DFT results

r2SCAN+rVV10 run on Ba4In2O7 (space group Cmcm, #63) finished: first-neighbor distance r(In–O) = 2.06 Å, first-neighbor distance r(Ba–O) = 2.49 Å
r2SCAN meta-GGA run on MgFeRh2 (space group P4/mmm, #123) finished: worst-axis ρ0λ = 23.7 ×10⁻¹⁶ Ω m², transport spin polarization Pt = 27 %
r2SCAN+rVV10 run on K2TlIrBr6 (space group R-3, #148), Mössbauer signal from 193Ir nuclei finished: chemical isomer shift of Ir relative to iridium metal = -2.01 mm/s
r2SCAN+U run on K3Ni2F7 (space group I4/mmm) finished: net magnetization = 0.0 Bohr magnetons per atom
r2SCAN meta-GGA run on Mg3InGa8 (space group P3m1, #156) finished: ratio of absorption cross-section to particle volume for a small sphere suspended in water at wavelengths of 400 to 700 nm = 3.7 μm²/μm³, ratio of absorption cross-section to particle volume for a small sphere suspended in water at wavelengths of 700 to 1350 nm = 1.2 μm²/μm³
r2SCAN+rVV10 run on RbYSe2 (space group P63/mmc) finished: average atomic basin volume of rubidium from Bader analysis = 28.1 Å3, average atomic basin volume of yttrium from Bader analysis = 15.4 Å3, average atomic basin volume of selenium from Bader analysis = 38.4 Å3
r2SCAN+U run on Bi2FeTiO6 (space group P1, #1) finished: shear modulus = 33.7 GPa, E-modulus = 89.8 GPa, Poisson coefficient = 0.33, mass per unit volume = 7.93 g/cc, bulk modulus = 78.5 GPa, elastic anisotropy (universal index) = 2.4
r2SCAN meta-GGA run on ScPtZn2 (space group Fm-3m, #225) finished: CIE L* = 79, CIELAB a* = -4, colour coordinate b* = 14, CIE 1976 a,b chroma = 15
r2SCAN meta-GGA run on Sc6PtBi2 (space group P-62m, #189) finished: Pt local moment = 0.12 Bohr magnetons, Bi local moment = -0.04 Bohr magnetons
r2SCAN+U shifted to the HSE06 gap run on K2AgNiCl6 (space group I4/m, #87) finished: refractive index extrapolated to infinite wavelength = 2.41, high-frequency dielectric constant = 5.79, refractive index at 589 nm = 2.05, birefringence in the long-wavelength limit = 0.519, birefringence at 589 nm = 1.061, direct absorption onset at α = 1 μm⁻¹ = 1.04 eV
r2SCAN meta-GGA run on RuCuZn2 (space group Fm-3m, #225) finished: density of states at the Fermi energy = 0.25 per eV per atom
r2SCAN meta-GGA run on Ca3Zn4Ga2 (space group C2/m) finished: ε2 at 3 eV excluding the intraband (Drude) term = 9.9, ε2 at 5 eV excluding the intraband (Drude) term = 4.8